crystal; symmetry; method; incompressibility [GPa]
V2Fe; I4/mmm; PET-OMat-S (machine-learned potential); 198